DFT results

Task: estimate the r2SCAN result for Sr3CaSn2O8 [Amm2].
Answer: E_form -2.65 eV atom⁻¹

Q: What does HSE06 give for Mn9Si2Ge [P-3m1, no. 164] (remark: doubtful)?
A: The E_form is 0.05 eV atom⁻¹.